According to SevenNet-l3i5 (machine-learned potential), Pd4GeSi in Pmc21 has a ΔE$_f$ of -0.61 eV per atom.